Computed values

PBEsol gives Pt₅ZnAl₂ (Cmmm) an atomic volume of 14.3 Å³ per atom.